DFT results

Within PBEsol+DMFT, As substituting for Nb (AsNb) (8-fold site) in Mn5Si3-type Nb5Si3 (site fraction 1/20) is found to have a largest paramagnetic-state d-shell local moment at long times of 0.170 Bohr magnetons and a largest unscreened (instantaneous) d-shell local moment of 1.751 Bohr magnetons.

Within PBEsol+DMFT, Au substituting for Zn (Au_Zn) (4-fold site) in orthorhombic VZn2O4 (Imma, #74) (site fraction 1/8) is found to have a largest paramagnetic-state d-shell local moment at long times of 0.809 Bohr magnetons and a largest unscreened (instantaneous) d-shell local moment of 1.597 Bohr magnetons.

Within PBEsol+DMFT, N substituting for O (site 3 of 6) in BaV3O8 (P21/m) (1 in 32) is found to have a largest paramagnetic-state d-shell local moment at long times of 0.915 Bohr magnetons and a largest unscreened (instantaneous) d-shell local moment of 1.613 Bohr magnetons.

Within PBEsol+DMFT, a thin (010)-oriented layer of Ru2LaB2 (around 9 angstroms thick, outermost lanthanum swapped out for neodymium) is found to have a largest paramagnetic-state d-shell local moment at long times of 0.156 Bohr magnetons, a largest unscreened (instantaneous) d-shell local moment of 1.524 Bohr magnetons and a QP mass enhancement of 1.139.

monoclinic CuBa2P2O8 (C2/m, #12) was studied in PBEsol+DMFT (remark: not the ground state), where its largest paramagnetic-state d-shell local moment at long times equals 0.858 Bohr magnetons and its largest unscreened (instantaneous) d-shell local moment equals 0.938 Bohr magnetons.

the cubic FeLaF6(0 0 1) surface (Fm-3m, #225) (thickness t = 4.3 Å) was studied in PBEsol+DMFT, where its largest paramagnetic-state d-shell local moment at long times equals 4.801 Bohr magnetons and its largest unscreened (instantaneous) d-shell local moment equals 4.820 Bohr magnetons.

Within PBEsol+DMFT, monoclinic NbVO4 (C2/m, #12) is found to have a largest paramagnetic-state d-shell local moment at long times of 1.914 Bohr magnetons and a largest unscreened (instantaneous) d-shell local moment of 2.132 Bohr magnetons.

Within PBEsol+DMFT, Ni substituting for Sn (NiSn) in orthorhombic SnCd2O4 (Pbam, #55) (site fraction 1/4) is found to have a largest paramagnetic-state d-shell local moment at long times of 0.024 Bohr magnetons and a largest unscreened (instantaneous) d-shell local moment of 1.189 Bohr magnetons.

Within PBEsol+DMFT, As substituting for S (AsS) in hexagonal Ti2N2S (P63/mmc, #194) (site fraction 1/6) is found to have a largest paramagnetic-state d-shell local moment at long times of 0.036 Bohr magnetons and a largest unscreened (instantaneous) d-shell local moment of 1.357 Bohr magnetons.

Ag substituting for Cu (AgCu) (site 1 of 3) in tetragonal Cu3NiZr2Si4 (P-4m2, #115) (site fraction 1/12) was studied in PBEsol+DMFT, where its largest paramagnetic-state d-shell local moment at long times equals 0.000 Bohr magnetons and its largest unscreened (instantaneous) d-shell local moment equals 0.943 Bohr magnetons.

A neutral Ge antisite on the Mn site (GeMn) in post-perovskite MnGeO3 (30 atoms per supercell) was studied in PBEsol+DMFT (remark: not the ground state), where its largest paramagnetic-state d-shell local moment at long times equals 4.855 Bohr magnetons and its largest unscreened (instantaneous) d-shell local moment equals 4.870 Bohr magnetons.

A thin (10-10)-oriented layer of PdRhAs (thickness ≈ 11 Å, indices referred to the ordered cell, Pt substituted for the outermost Pd) was studied in PBEsol+DMFT, where its largest paramagnetic-state d-shell local moment at long times equals 0.070 Bohr magnetons, its largest unscreened (instantaneous) d-shell local moment equals 1.188 Bohr magnetons and its QP mass enhancement equals 1.080.

Within PBEsol+DMFT, the (111) surface of RhNi3 (Pm-3m) (6.2 Å film) is found to have a largest paramagnetic-state d-shell local moment at long times of 0.430 Bohr magnetons, a largest unscreened (instantaneous) d-shell local moment of 1.235 Bohr magnetons and a QP mass enhancement of 2.135.

Within PBEsol+DMFT, MnFe4Pd2Ni (P4/mmm) is found to have a largest paramagnetic-state d-shell local moment at long times of 2.582 Bohr magnetons and a largest unscreened (instantaneous) d-shell local moment of 3.107 Bohr magnetons.

Rh substituting for Si (RhSi) in chalcopyrite MgSiP2 (site fraction 1/10) was studied in PBEsol+DMFT, where its largest paramagnetic-state d-shell local moment at long times equals 0.251 Bohr magnetons and its largest unscreened (instantaneous) d-shell local moment equals 1.178 Bohr magnetons.

Within PBEsol+DMFT, the rhombohedral CrInO3(0001) surface (R-3, #148) (thickness t = 9.4 Å) is found to have a largest paramagnetic-state d-shell local moment at long times of 2.929 Bohr magnetons and a largest unscreened (instantaneous) d-shell local moment of 3.064 Bohr magnetons.

Within PBEsol+DMFT, triclinic Sb2VO5 (P-1, #2) is found to have a largest paramagnetic-state d-shell local moment at long times of 1.021 Bohr magnetons and a largest unscreened (instantaneous) d-shell local moment of 1.612 Bohr magnetons.

Within PBEsol+DMFT, tetragonal NiPt4Fe4 (I4/mmm, #139) is found to have a largest paramagnetic-state d-shell local moment at long times of 2.456 Bohr magnetons and a largest unscreened (instantaneous) d-shell local moment of 2.739 Bohr magnetons.

Within PBEsol+DMFT, Ga substituting for Co (GaCo) in D019 Co3W (P63/mmc, #194) (Ga doping level: 16.7%) is found to have a largest paramagnetic-state d-shell local moment at long times of 0.262 Bohr magnetons and a largest unscreened (instantaneous) d-shell local moment of 1.484 Bohr magnetons.

Within PBEsol+DMFT, Cl substituting for Te (ClTe) in tetragonal CoTe (P4/nmm, #129) (site fraction 1/16) is found to have a largest paramagnetic-state d-shell local moment at long times of 0.460 Bohr magnetons and a largest unscreened (instantaneous) d-shell local moment of 1.494 Bohr magnetons.

the tetragonal MnRbSe2(1 0 0) surface (I-4m2, #119) (thickness t = 5.9 Å) was studied in PBEsol+DMFT, where its largest paramagnetic-state d-shell local moment at long times equals 4.339 Bohr magnetons and its largest unscreened (instantaneous) d-shell local moment equals 4.395 Bohr magnetons.

Within PBEsol+DMFT, monoclinic PtSnV2S7Te (Cm, #8) is found to have a largest paramagnetic-state d-shell local moment at long times of 1.103 Bohr magnetons, a largest unscreened (instantaneous) d-shell local moment of 2.038 Bohr magnetons and a QP mass enhancement of 2.103.

Within PBEsol+DMFT, the tetragonal GaRhLa(1 0 0) surface (P4/nmm, #129) (thickness t = 4.3 Å) is found to have a largest paramagnetic-state d-shell local moment at long times of 0.062 Bohr magnetons, a largest unscreened (instantaneous) d-shell local moment of 1.186 Bohr magnetons and a QP mass enhancement of 1.024.

Within PBEsol+DMFT, Mn substituting for Fe (MnFe) (14-fold site) in tetragonal Fe3Ta2Ti (P4/mmm, #123) (site fraction 1/12) is found to have a largest paramagnetic-state d-shell local moment at long times of 0.795 Bohr magnetons and a largest unscreened (instantaneous) d-shell local moment of 1.813 Bohr magnetons.